Relaxed structures from a DFT study of Fe on Ga's site next to Si on Ga's site in GaN (P63mc)

They can include metastable forms and reference structures, such as a clean host or a free molecule. Learned potentials proposed many of the starting structures, and made any amorphous part.

A periodic cell (FeGa148N150Si, net moment 4 μB), relaxed in DD-r2SCAN (18.4% exact exchange):
300
Lattice="15.8551 0 0 -7.9275 13.7309 0 0 0 15.4707" pbc="T T T"
Ga 9.525 1.845 0.004
Ga -0.01 1.855 0.002
Ga 11.109 4.544 0.001
Ga 4.758 4.575 -0.001
Ga 7.925 4.578 0.001
Ga -3.161 7.331 0
Ga 6.345 7.321 -0.001
Ga -4.76 10.075 0.002
Ga 1.591 10.078 0
Ga 4.758 10.059 0.001
Ga 7.924 10.072 -0.001
Ga -6.345 12.815 0.004
Ga -3.174 12.816 -0.001
Ga 0.001 12.816 0.003
Ga 3.187 12.806 0.01
Ga 6.32 12.818 0.006
N 12.676 1.824 1.778
N -0.007 1.834 1.941
N 3.166 1.831 1.94
N 6.343 1.83 1.942
N 9.515 1.831 1.941
N 1.586 4.577 1.94
N 4.757 4.576 1.945
N 7.926 4.576 1.945
N 11.094 4.572 1.94
N -3.175 7.331 1.948
N 0.002 7.331 1.947
N 3.172 7.324 1.944
N 6.343 7.323 1.944
N 9.514 7.321 1.943
N -4.76 10.074 1.947
N -1.586 10.073 1.944
N 1.589 10.075 1.945
N 4.757 10.068 1.945
N 7.926 10.071 1.943
N -6.346 12.816 1.947
N -3.173 12.817 1.944
N 0 12.817 1.946
N 3.173 12.814 1.946
N 6.337 12.817 1.942
N -1.592 4.586 2.023
Ga 1.581 0.919 2.576
Ga 4.753 0.917 2.575
Ga 7.924 0.915 2.578
Ga 11.095 0.914 2.555
Ga 14.271 0.919 2.551
Ga -0.013 3.681 2.574
Ga 3.165 3.664 2.574
Ga 6.34 3.662 2.579
Ga 9.511 3.666 2.579
Ga 12.695 3.68 2.551
Ga -1.586 6.406 2.581
Ga 1.58 6.407 2.573
Ga 4.755 6.407 2.577
Ga 7.929 6.408 2.578
Ga 11.104 6.409 2.574
Ga -3.172 9.156 2.578
Ga -0.001 9.154 2.577
Ga 3.169 9.151 2.578
Ga 6.343 9.152 2.579
Ga 9.513 9.153 2.576
Ga -4.758 11.902 2.58
Ga -1.588 11.9 2.578
Ga 1.582 11.899 2.582
Ga 4.756 11.893 2.583
Ga 7.928 11.9 2.578
N 1.582 0.915 4.52
N 4.755 0.917 4.521
N 7.929 0.916 4.521
N 11.106 0.919 4.496
N 14.256 0.921 4.494
N 12.673 3.643 4.506
N 0.006 3.658 4.529
N 3.171 3.662 4.521
N 6.342 3.661 4.523
N 9.51 3.661 4.52
N -1.588 6.418 4.535
N 1.585 6.408 4.522
N 4.757 6.408 4.522
N 7.927 6.407 4.523
N 11.099 6.405 4.521
N -3.173 9.158 4.525
N 0.001 9.159 4.524
N 3.171 9.155 4.523
N 6.342 9.154 4.523
N 9.511 9.154 4.522
N -4.759 11.902 4.524
N -1.586 11.903 4.523
N 1.586 11.903 4.524
N 4.756 11.899 4.522
N 7.924 11.902 4.521
Ga -0.004 1.834 5.148
Ga 9.515 1.832 5.149
Ga -1.589 4.576 5.132
Ga 3.172 12.818 5.15
Ga 6.339 12.82 5.148
Ga 3.168 1.832 5.154
Ga 6.341 1.831 5.156
Ga 12.681 1.832 5.159
Ga 1.584 4.577 5.157
Ga 4.755 4.577 5.155
Ga 7.926 4.577 5.157
Ga 11.099 4.573 5.15
Ga -3.172 7.326 5.158
Ga -0.001 7.325 5.157
Ga 3.169 7.322 5.154
Ga 6.342 7.322 5.156
Ga 9.514 7.322 5.155
Ga -4.758 10.07 5.157
Ga -1.586 10.07 5.156
Ga 1.585 10.07 5.157
Ga 4.756 10.067 5.159
Ga 7.927 10.069 5.157
Ga -6.344 12.817 5.156
Ga -3.172 12.817 5.156
Ga -0.002 12.816 5.158
N -0.004 1.828 7.095
N 3.169 1.83 7.099
N 6.342 1.83 7.102
N 9.515 1.829 7.095
N 12.682 1.828 7.1
N -1.589 4.575 7.088
N 1.585 4.576 7.103
N 4.757 4.576 7.1
N 7.929 4.576 7.103
N 11.098 4.575 7.097
N -3.174 7.324 7.105
N 0 7.325 7.103
N 3.172 7.324 7.099
N 6.342 7.323 7.102
N 9.513 7.323 7.101
N -4.758 10.07 7.102
N -1.586 10.071 7.102
N 1.586 10.071 7.102
N 4.756 10.071 7.103
N 7.927 10.07 7.102
N -6.344 12.816 7.101
N -3.172 12.816 7.102
N 0 12.817 7.103
N 3.171 12.818 7.095
N 6.34 12.817 7.093
Ga 1.583 0.916 7.732
Ga 4.755 0.916 7.735
Ga 7.928 0.916 7.735
Ga 11.096 0.914 7.733
Ga 14.27 0.914 7.731
Ga -0.006 3.662 7.729
Ga 3.17 3.661 7.733
Ga 6.341 3.661 7.735
Ga 9.515 3.66 7.735
Ga 12.686 3.665 7.73
Ga -1.586 6.404 7.73
Ga 1.585 6.409 7.733
Ga 4.756 6.407 7.734
Ga 7.928 6.408 7.735
Ga 11.098 6.406 7.735
Ga -3.172 9.154 7.735
Ga -0.001 9.154 7.735
Ga 3.17 9.153 7.735
Ga 6.342 9.153 7.735
Ga 9.513 9.153 7.735
Ga -4.758 11.9 7.734
Ga -1.587 11.9 7.736
Ga 1.586 11.901 7.735
Ga 4.756 11.902 7.734
Ga 7.925 11.901 7.734
N 1.583 0.916 9.678
N 4.756 0.916 9.681
N 7.93 0.917 9.683
N 11.095 0.913 9.677
N 14.268 0.911 9.673
N -0.005 3.66 9.68
N 3.172 3.66 9.676
N 6.343 3.661 9.68
N 9.516 3.658 9.684
N 12.684 3.661 9.675
N -1.586 6.403 9.678
N 1.586 6.409 9.675
N 4.757 6.407 9.679
N 7.928 6.407 9.68
N 11.097 6.403 9.68
N -3.172 9.155 9.679
N 0 9.156 9.679
N 3.171 9.154 9.68
N 6.342 9.153 9.681
N 9.512 9.153 9.681
N -4.758 11.9 9.679
N -1.586 11.901 9.681
N 1.588 11.902 9.682
N 4.756 11.902 9.684
N 7.923 11.901 9.682
Ga -0.004 1.828 10.311
Ga 3.168 1.831 10.314
Ga 6.341 1.831 10.314
Ga 9.516 1.829 10.319
Ga 12.684 1.83 10.294
Ga -1.589 4.577 10.326
Ga 1.585 4.578 10.306
Ga 4.755 4.576 10.312
Ga 7.928 4.576 10.312
Ga 11.103 4.575 10.318
Ga -3.17 7.322 10.312
Ga -0.001 7.322 10.311
Ga 3.17 7.321 10.313
Ga 6.342 7.321 10.313
Ga 9.515 7.321 10.315
Ga -4.756 10.069 10.314
Ga -1.586 10.068 10.315
Ga 1.585 10.068 10.314
Ga 4.756 10.067 10.312
Ga 7.928 10.069 10.314
Ga -6.343 12.816 10.312
Ga -3.172 12.815 10.314
Ga -0.001 12.815 10.313
Ga 3.17 12.817 10.317
Ga 6.341 12.818 10.318
N 12.682 1.822 12.231
N 1.591 4.58 12.243
N -0.014 1.816 12.258
N 3.165 1.829 12.26
N 6.344 1.829 12.261
N 9.525 1.825 12.275
N -1.596 4.57 12.278
N 4.758 4.576 12.256
N 7.93 4.574 12.257
N 11.106 4.569 12.268
N -3.175 7.326 12.25
N 0.003 7.325 12.25
N 3.172 7.323 12.257
N 6.344 7.322 12.258
N 9.516 7.32 12.262
N -4.758 10.07 12.257
N -1.586 10.069 12.259
N 1.588 10.073 12.259
N 4.757 10.069 12.258
N 7.927 10.071 12.261
N -6.344 12.814 12.257
N -3.172 12.816 12.259
N 0 12.815 12.259
N 3.173 12.823 12.272
N 6.338 12.823 12.273
Ga 1.578 0.913 12.893
Ga 4.753 0.916 12.892
Ga 7.929 0.913 12.892
Ga 11.117 0.921 12.89
Ga 14.251 0.926 12.886
Ga 12.682 3.635 12.906
Ga 0.012 3.657 12.891
Ga 3.168 3.664 12.893
Ga 6.342 3.662 12.892
Ga 9.514 3.665 12.895
Ga -1.587 6.417 12.91
Ga 1.582 6.406 12.891
Ga 4.756 6.406 12.892
Ga 7.93 6.406 12.892
Ga 11.107 6.404 12.893
Ga -3.172 9.152 12.895
Ga 0 9.151 12.895
Ga 3.17 9.151 12.892
Ga 6.343 9.151 12.891
Ga 9.515 9.152 12.892
Ga -4.758 11.899 12.892
Ga -1.587 11.898 12.893
Ga 1.584 11.9 12.892
Ga 4.756 11.894 12.892
Ga 7.928 11.902 12.892
N 1.561 0.901 14.838
N 4.755 0.916 14.837
N 7.953 0.917 14.839
N 0.07 3.612 14.792
N 3.184 3.661 14.835
N 6.346 3.66 14.836
N 9.504 3.66 14.837
N 1.586 6.409 14.834
N 4.76 6.408 14.837
N 7.931 6.406 14.836
N 11.114 6.379 14.839
N -1.588 6.496 14.819
N -3.183 9.172 14.838
N 0.012 9.177 14.837
N 3.173 9.156 14.837
N 6.344 9.154 14.836
N 9.511 9.152 14.838
N -4.763 11.905 14.837
N -1.584 11.907 14.838
N 1.6 11.923 14.838
N 4.756 11.894 14.836
N 7.909 11.92 14.839
N 11.216 0.956 14.889
N 14.127 0.983 14.884
N 12.6 3.441 14.852
Fe -1.57 4.578 15.441
Ga 3.159 1.833 15.464
Ga 6.346 1.831 15.468
Si 12.664 1.825 15.461
Ga 1.579 4.569 15.462
Ga -0.006 7.331 15.468
Ga 3.167 7.319 15.469
Ga 9.524 7.312 15.468
Ga -1.586 10.07 15.468

A periodic cell (FeGa148N150Si, charge +1, net moment 5 μB), relaxed in r2SCAN:
300
Lattice="15.919 0 0 -7.9595 13.7863 0 0 0 15.5531" pbc="T T T"
Ga 3.176 1.839 -0.001
Ga 6.372 1.838 -0.001
Ga -0.015 1.854 0.01
Ga 9.559 1.853 0.008
Ga 1.601 4.602 0.003
Ga 4.777 4.595 0
Ga 7.952 4.598 0.001
Ga 11.131 4.577 0.008
Ga 9.554 7.347 -0.001
Ga -3.186 7.355 0.005
Ga 0.002 7.355 0
Ga 3.185 7.354 0
Ga 6.369 7.353 0
Ga -4.778 10.112 0.001
Ga -1.593 10.111 0.001
Ga 1.596 10.116 0
Ga 4.776 10.102 0.001
Ga 7.956 10.114 -0.001
Ga -6.371 12.868 0.005
Ga -3.185 12.867 0.001
Ga 0 12.868 0.004
Ga 3.201 12.862 0.01
Ga 6.346 12.865 0.009
N 12.732 1.835 1.786
N -0.005 1.839 1.951
N 3.18 1.838 1.951
N 6.369 1.838 1.951
N 9.554 1.839 1.95
N -1.589 4.593 1.954
N 1.593 4.596 1.953
N 4.776 4.595 1.953
N 7.959 4.595 1.952
N 11.143 4.591 1.95
N -3.184 7.353 1.954
N -0.001 7.353 1.952
N 3.184 7.353 1.952
N 6.368 7.353 1.952
N 9.553 7.35 1.951
N -4.777 10.11 1.953
N -1.592 10.11 1.953
N 1.593 10.112 1.952
N 4.776 10.11 1.952
N 7.958 10.112 1.951
N -6.37 12.868 1.954
N -3.185 12.867 1.953
N 0 12.868 1.954
N 3.186 12.867 1.952
N 6.363 12.869 1.951
Ga 1.595 0.917 2.595
Ga 4.775 0.919 2.592
Ga 7.955 0.917 2.594
Ga 11.135 0.913 2.573
Ga 14.331 0.915 2.572
Ga 0.009 3.679 2.597
Ga 3.186 3.676 2.594
Ga 6.366 3.676 2.594
Ga 9.544 3.679 2.598
Ga 12.733 3.681 2.569
Ga -1.591 6.442 2.594
Ga 1.593 6.435 2.594
Ga 4.776 6.434 2.593
Ga 7.959 6.435 2.594
Ga 11.143 6.437 2.594
Ga -3.185 9.194 2.594
Ga -0.001 9.193 2.593
Ga 3.183 9.189 2.594
Ga 6.368 9.189 2.594
Ga 9.551 9.191 2.592
Ga -4.776 11.948 2.595
Ga -1.594 11.948 2.594
Ga 1.587 11.946 2.595
Ga 4.775 11.94 2.598
Ga 7.962 11.946 2.595
N 1.588 0.919 4.544
N 4.775 0.92 4.544
N 7.961 0.919 4.544
N 11.153 0.925 4.519
N 14.315 0.925 4.518
N 0.001 3.676 4.544
N 3.183 3.676 4.546
N 6.368 3.676 4.546
N 9.551 3.676 4.544
N 12.734 3.663 4.517
N -1.593 6.433 4.545
N 1.591 6.433 4.546
N 4.776 6.433 4.545
N 7.96 6.433 4.545
N 11.144 6.431 4.544
N -3.185 9.191 4.546
N 0 9.191 4.545
N 3.183 9.192 4.546
N 6.367 9.191 4.546
N 9.55 9.19 4.544
N -4.777 11.949 4.546
N -1.592 11.949 4.546
N 4.775 11.948 4.544
N 1.593 11.95 4.545
N 7.957 11.95 4.544
Ga -0.003 1.838 5.179
Ga 3.183 1.838 5.186
Ga 6.367 1.838 5.186
Ga 9.552 1.838 5.179
Ga 12.734 1.837 5.187
Ga -1.593 4.593 5.175
Ga 1.594 4.597 5.188
Ga 4.776 4.596 5.185
Ga 7.957 4.596 5.187
Ga 11.143 4.593 5.178
Ga -3.185 7.354 5.186
Ga 0 7.353 5.186
Ga 3.184 7.353 5.185
Ga 6.367 7.352 5.185
Ga 9.551 7.352 5.185
Ga -4.777 10.11 5.186
Ga -1.592 10.11 5.186
Ga 1.592 10.11 5.186
Ga 4.775 10.108 5.187
Ga 7.959 10.11 5.186
Ga -6.368 12.867 5.187
Ga -3.185 12.868 5.186
Ga -0.001 12.867 5.187
Ga 3.184 12.868 5.179
Ga 6.365 12.868 5.179
N -0.004 1.837 7.132
N 3.182 1.837 7.139
N 6.368 1.837 7.139
N 9.553 1.837 7.132
N 12.734 1.838 7.135
N -1.595 4.593 7.13
N 1.589 4.594 7.14
N 4.775 4.595 7.138
N 7.961 4.594 7.14
N 11.145 4.593 7.131
N -3.185 7.351 7.139
N -0.002 7.352 7.139
N 3.183 7.353 7.138
N 6.368 7.353 7.138
N 9.552 7.352 7.138
N -4.777 10.11 7.138
N -1.592 10.11 7.138
N 1.591 10.111 7.139
N 4.775 10.112 7.14
N 7.959 10.111 7.139
N -6.37 12.868 7.139
N -3.185 12.868 7.138
N 0 12.868 7.139
N 3.184 12.87 7.132
N 6.366 12.87 7.132
Ga 1.59 0.92 7.777
Ga 4.775 0.919 7.777
Ga 7.96 0.919 7.777
Ga 11.14 0.918 7.774
Ga 14.328 0.918 7.775
Ga -0.003 3.676 7.775
Ga 3.184 3.676 7.777
Ga 6.367 3.676 7.777
Ga 9.553 3.675 7.776
Ga 12.735 3.678 7.774
Ga -1.593 6.432 7.776
Ga 1.591 6.434 7.776
Ga 4.775 6.433 7.776
Ga 7.959 6.434 7.777
Ga 11.143 6.432 7.776
Ga -3.185 9.191 7.776
Ga -0.001 9.191 7.777
Ga 3.183 9.191 7.777
Ga 6.368 9.191 7.777
Ga 9.551 9.191 7.777
Ga -4.776 11.948 7.777
Ga -1.593 11.948 7.777
Ga 1.592 11.949 7.776
Ga 4.775 11.95 7.776
Ga 7.958 11.949 7.777
N 1.587 0.921 9.733
N 4.774 0.92 9.732
N 7.962 0.921 9.733
N 11.141 0.918 9.729
N 14.327 0.918 9.729
N -0.005 3.675 9.735
N 3.183 3.676 9.731
N 6.367 3.676 9.731
N 9.554 3.674 9.734
N 12.734 3.677 9.729
N -1.593 6.43 9.733
N 1.591 6.434 9.73
N 4.775 6.433 9.73
N 7.96 6.433 9.731
N 11.143 6.43 9.732
N -3.185 9.19 9.73
N -0.001 9.191 9.731
N 3.183 9.191 9.731
N 6.367 9.191 9.731
N 9.55 9.191 9.731
N -4.778 11.949 9.73
N -1.592 11.949 9.731
N 1.594 11.95 9.733
N 4.775 11.952 9.735
N 7.955 11.95 9.733
Ga 12.734 1.837 10.349
Ga -0.003 1.837 10.371
Ga 3.183 1.838 10.369
Ga 6.367 1.838 10.368
Ga 9.552 1.837 10.372
Ga -1.595 4.595 10.372
Ga 1.592 4.596 10.365
Ga 4.775 4.596 10.367
Ga 7.958 4.596 10.366
Ga 11.144 4.594 10.371
Ga -3.185 7.353 10.366
Ga 0 7.353 10.367
Ga 3.184 7.353 10.367
Ga 6.367 7.352 10.367
Ga 9.551 7.352 10.368
Ga -4.776 10.11 10.368
Ga -1.593 10.11 10.368
Ga 1.591 10.11 10.368
Ga 4.775 10.109 10.366
Ga 7.959 10.11 10.368
Ga -6.368 12.867 10.367
Ga -3.185 12.867 10.368
Ga -0.001 12.867 10.367
Ga 3.183 12.869 10.371
Ga 6.367 12.869 10.372
N -0.014 1.834 12.338
N 3.178 1.837 12.325
N 6.37 1.837 12.325
N 9.562 1.834 12.338
N 12.733 1.836 12.303
N -1.603 4.588 12.34
N 1.59 4.596 12.321
N 4.775 4.595 12.322
N 7.96 4.594 12.321
N 11.15 4.587 12.337
N -3.185 7.353 12.322
N -0.001 7.352 12.323
N 3.184 7.353 12.322
N 6.368 7.353 12.322
N 9.554 7.35 12.325
N -4.777 10.111 12.322
N -1.593 10.11 12.323
N 1.592 10.113 12.324
N 4.775 10.111 12.321
N 7.958 10.113 12.325
N -6.37 12.868 12.323
N -3.185 12.867 12.323
N 0 12.867 12.323
N 3.185 12.878 12.337
N 6.364 12.878 12.338
Ga 1.588 0.917 12.961
Ga 4.774 0.918 12.96
Ga 7.959 0.916 12.96
Ga 11.158 0.926 12.955
Ga 14.308 0.928 12.954
Ga 0.005 3.679 12.957
Ga 3.184 3.677 12.96
Ga 6.366 3.676 12.959
Ga 9.546 3.678 12.959
Ga 12.731 3.654 12.955
Ga -1.594 6.439 12.957
Ga 1.593 6.435 12.959
Ga 4.776 6.434 12.96
Ga 7.959 6.434 12.959
Ga 11.146 6.433 12.959
Ga -3.185 9.193 12.96
Ga -0.001 9.192 12.96
Ga 3.183 9.19 12.959
Ga 6.368 9.19 12.959
Ga 9.552 9.191 12.959
Ga -4.776 11.948 12.959
Ga -1.594 11.948 12.959
Ga 1.589 11.95 12.959
Ga 4.775 11.943 12.959
Ga 7.96 11.95 12.96
N 1.56 0.92 14.917
N 4.773 0.92 14.915
N 7.986 0.921 14.916
N 0.011 3.673 14.911
N 3.184 3.676 14.913
N 6.369 3.674 14.913
N 9.548 3.674 14.913
N -1.599 6.431 14.912
N 1.591 6.435 14.913
N 4.776 6.434 14.914
N 7.962 6.432 14.913
N 11.157 6.407 14.916
N -3.187 9.191 14.914
N 0.003 9.197 14.914
N 3.184 9.194 14.913
N 6.368 9.193 14.913
N 9.55 9.19 14.915
N 4.775 11.947 14.913
N -4.782 11.952 14.914
N -1.59 11.951 14.914
N 1.606 11.971 14.916
N 7.942 11.971 14.916
N 11.272 0.984 14.966
N 14.187 0.995 14.965
N 12.707 3.498 14.958
Si 12.726 1.831 15.55
Fe -1.595 4.58 15.55

A periodic cell (FeGa148N150Si, net moment 4 μB), relaxed in r2SCAN:
300
Lattice="15.919 0 0 -7.9595 13.7863 0 0 0 15.5531" pbc="T T T"
Ga 6.372 1.839 -0.001
Ga -0.014 1.865 0.003
Ga 9.564 1.853 0.005
Ga 4.776 4.594 0
Ga 7.957 4.596 0.002
Ga 11.157 4.563 0.002
Ga 3.181 7.349 -0.001
Ga 9.563 7.342 -0.001
Ga -3.173 7.357 0.001
Ga -0.004 7.358 -0.001
Ga 6.371 7.351 0
Ga -4.778 10.115 0.003
Ga -1.592 10.11 -0.001
Ga 1.598 10.118 0.001
Ga 4.777 10.1 0.002
Ga 7.957 10.113 0
Ga -6.372 12.868 0.005
Ga -3.187 12.868 0
Ga 0.001 12.868 0.004
Ga 3.2 12.859 0.011
Ga 6.346 12.87 0.008
N 12.727 1.832 1.787
N -0.007 1.843 1.95
N 3.179 1.838 1.949
N 1.591 4.596 1.949
N 11.138 4.591 1.95
N 6.368 1.838 1.952
N 9.553 1.838 1.951
N -1.6 4.605 2.013
N 4.775 4.595 1.954
N 7.957 4.595 1.954
N -3.187 7.36 1.957
N 0.001 7.36 1.957
N 3.184 7.353 1.953
N 6.369 7.352 1.953
N 9.553 7.351 1.952
N -4.779 10.114 1.956
N -1.593 10.113 1.954
N 1.595 10.115 1.954
N 4.776 10.109 1.954
N 7.958 10.112 1.952
N -6.371 12.869 1.956
N -3.186 12.869 1.954
N 0 12.868 1.955
N 3.186 12.865 1.955
N 6.363 12.869 1.952
Ga 1.587 0.923 2.59
Ga 4.771 0.921 2.589
Ga 7.956 0.918 2.593
Ga 11.139 0.917 2.57
Ga 14.328 0.923 2.566
Ga -0.016 3.697 2.585
Ga 3.177 3.679 2.589
Ga 6.365 3.677 2.593
Ga 9.548 3.681 2.594
Ga 12.745 3.696 2.564
Ga -1.593 6.431 2.593
Ga 1.587 6.433 2.589
Ga 4.774 6.433 2.591
Ga 7.961 6.434 2.593
Ga 11.149 6.435 2.589
Ga -3.185 9.192 2.593
Ga -0.001 9.191 2.592
Ga 3.182 9.188 2.593
Ga 6.368 9.189 2.594
Ga 9.552 9.19 2.591
Ga -1.595 11.948 2.593
Ga 1.588 11.946 2.596
Ga 4.775 11.941 2.597
Ga 7.961 11.948 2.593
Ga -4.778 11.95 2.595
N 1.588 0.919 4.543
N 4.774 0.92 4.544
N 7.96 0.92 4.545
N 11.151 0.923 4.519
N 14.314 0.925 4.517
N 0.004 3.674 4.549
N 3.183 3.677 4.544
N 6.367 3.676 4.546
N 9.548 3.676 4.543
N 12.725 3.659 4.528
N 1.591 6.434 4.545
N 4.776 6.434 4.545
N 7.959 6.433 4.546
N 11.143 6.431 4.544
N -3.186 9.194 4.548
N 0 9.195 4.547
N 3.184 9.192 4.546
N 6.367 9.191 4.547
N 9.55 9.191 4.545
N 4.775 11.947 4.545
N 7.956 11.95 4.544
N -4.778 11.95 4.547
N -1.593 11.95 4.547
N 1.592 11.951 4.547
N -1.594 6.442 4.556
Ga -0.004 1.842 5.175
Ga 3.181 1.84 5.182
Ga 6.366 1.838 5.185
Ga 9.553 1.839 5.177
Ga 12.732 1.84 5.187
Ga -1.596 4.594 5.163
Ga 1.59 4.595 5.184
Ga 4.774 4.595 5.183
Ga 7.958 4.595 5.186
Ga 11.144 4.592 5.178
Ga -3.184 7.355 5.186
Ga -0.002 7.354 5.185
Ga 3.182 7.351 5.183
Ga 6.367 7.352 5.185
Ga 9.553 7.351 5.184
Ga -4.777 10.111 5.185
Ga -1.593 10.111 5.185
Ga 1.591 10.11 5.186
Ga 4.775 10.108 5.187
Ga 7.959 10.11 5.185
Ga -6.369 12.869 5.184
Ga -3.185 12.869 5.185
Ga -0.002 12.868 5.186
Ga 3.184 12.869 5.178
Ga 6.365 12.871 5.176
N -0.004 1.836 7.131
N 3.182 1.837 7.136
N 6.368 1.837 7.139
N 9.553 1.837 7.132
N 12.733 1.836 7.136
N -1.596 4.594 7.125
N 1.59 4.595 7.139
N 4.776 4.595 7.137
N 7.961 4.594 7.14
N 11.143 4.594 7.133
N -3.187 7.353 7.141
N 0 7.354 7.139
N 3.184 7.353 7.137
N 6.368 7.352 7.138
N 9.551 7.352 7.138
N -4.777 10.111 7.139
N -1.593 10.111 7.139
N 1.592 10.112 7.139
N 4.776 10.111 7.14
N 7.959 10.111 7.139
N -6.37 12.867 7.138
N -3.185 12.868 7.138
N 0 12.868 7.14
N 3.184 12.869 7.132
N 6.366 12.868 7.13
Ga 1.589 0.92 7.774
Ga 4.774 0.919 7.777
Ga 7.96 0.92 7.777
Ga 11.141 0.918 7.775
Ga 14.327 0.917 7.773
Ga -0.006 3.677 7.772
Ga 3.183 3.676 7.775
Ga 6.367 3.676 7.777
Ga 9.554 3.675 7.777
Ga 12.736 3.679 7.772
Ga -1.593 6.43 7.773
Ga 1.591 6.434 7.775
Ga 4.775 6.433 7.776
Ga 7.96 6.433 7.777
Ga 11.143 6.432 7.777
Ga -3.185 9.191 7.777
Ga -0.001 9.191 7.778
Ga 3.183 9.19 7.777
Ga 6.368 9.19 7.777
Ga 9.551 9.19 7.778
Ga -4.777 11.948 7.777
Ga -1.593 11.948 7.778
Ga 1.592 11.949 7.777
Ga 7.957 11.949 7.776
Ga 4.775 11.95 7.776
N 1.589 0.919 9.729
N 4.775 0.919 9.732
N 7.962 0.921 9.734
N 11.141 0.917 9.728
N 14.326 0.915 9.724
N -0.005 3.674 9.73
N 3.185 3.674 9.727
N 6.368 3.675 9.731
N 9.555 3.673 9.735
N 12.736 3.676 9.725
N -1.592 6.429 9.729
N 1.592 6.435 9.726
N 4.776 6.433 9.729
N 7.961 6.433 9.731
N 11.143 6.429 9.732
N -3.184 9.191 9.73
N 0 9.192 9.73
N 3.184 9.191 9.73
N 6.368 9.19 9.731
N 9.551 9.19 9.732
N -4.777 11.948 9.73
N -1.592 11.949 9.731
N 1.594 11.95 9.733
N 7.956 11.949 9.732
N 4.775 11.95 9.734
Ga -0.004 1.836 10.367
Ga 3.181 1.839 10.369
Ga 6.367 1.838 10.37
Ga 9.554 1.837 10.375
Ga 12.735 1.838 10.35
Ga -1.595 4.595 10.38
Ga 1.592 4.597 10.362
Ga 4.775 4.595 10.368
Ga 7.96 4.594 10.368
Ga 11.148 4.593 10.375
Ga -3.183 7.352 10.368
Ga -0.001 7.351 10.368
Ga 3.183 7.351 10.369
Ga 6.368 7.351 10.369
Ga 9.554 7.351 10.371
Ga -4.775 10.109 10.37
Ga -1.592 10.109 10.371
Ga 1.591 10.109 10.37
Ga 4.775 10.108 10.367
Ga 7.96 10.109 10.37
Ga -6.368 12.868 10.368
Ga -3.185 12.867 10.37
Ga -0.001 12.867 10.369
Ga 3.183 12.869 10.373
Ga 6.367 12.87 10.373
N -0.014 1.824 12.323
N 3.178 1.837 12.324
N 6.37 1.836 12.325
N 9.563 1.833 12.34
N 12.734 1.832 12.297
N -1.602 4.588 12.34
N 1.596 4.598 12.308
N 4.777 4.594 12.321
N 7.962 4.593 12.322
N 11.153 4.587 12.334
N 9.555 7.349 12.326
N -3.186 7.354 12.317
N 0.002 7.353 12.316
N 3.185 7.353 12.322
N 6.37 7.351 12.322
N -4.777 10.111 12.322
N -1.592 10.11 12.324
N 1.594 10.113 12.324
N 4.776 10.11 12.322
N 7.959 10.112 12.325
N -6.369 12.866 12.322
N -3.185 12.867 12.323
N 0 12.867 12.324
N 3.186 12.875 12.336
N 6.364 12.875 12.337
Ga 1.585 0.917 12.963
Ga 4.773 0.919 12.961
Ga 7.961 0.917 12.962
Ga 11.163 0.926 12.96
Ga 14.308 0.93 12.956
Ga 0.01 3.673 12.959
Ga 3.181 3.679 12.962
Ga 6.368 3.677 12.961
Ga 9.553 3.679 12.964
Ga 12.736 3.651 12.98
Ga -1.593 6.44 12.979
Ga 1.589 6.433 12.96
Ga 4.775 6.432 12.961
Ga 7.962 6.432 12.961
Ga 11.152 6.43 12.963
Ga -3.184 9.189 12.964
Ga 0 9.188 12.964
Ga 3.183 9.188 12.961
Ga 6.369 9.188 12.96
Ga 9.554 9.189 12.962
Ga -4.777 11.947 12.961
Ga -1.594 11.947 12.962
Ga 1.59 11.949 12.962
Ga 4.775 11.942 12.961
Ga 7.96 11.95 12.961
N 1.565 0.909 14.916
N 4.774 0.921 14.915
N 7.985 0.921 14.917
N 12.664 3.461 14.938
N 0.055 3.637 14.873
N 3.193 3.677 14.913
N 6.371 3.675 14.914
N 9.545 3.675 14.915
N 1.593 6.435 14.912
N 4.779 6.434 14.915
N 7.964 6.432 14.914
N 11.16 6.405 14.917
N -1.593 6.506 14.903
N -3.194 9.206 14.916
N 0.011 9.212 14.916
N 3.186 9.192 14.915
N 6.369 9.19 14.914
N 9.55 9.189 14.916
N 4.776 11.942 14.914
N -4.783 11.953 14.915
N -1.59 11.955 14.916
N 1.606 11.971 14.916
N 7.941 11.968 14.917
N 11.264 0.963 14.968
N 14.183 0.987 14.963
Ga 3.171 1.841 15.548
Si 12.717 1.833 15.546
Fe -1.572 4.601 15.523
Ga 1.583 4.59 15.546
